First-principles data

Fe2Ni2SrO7 [I4/mmm] | r2SCAN+U | average volume per atom: 10.6 A^3/atom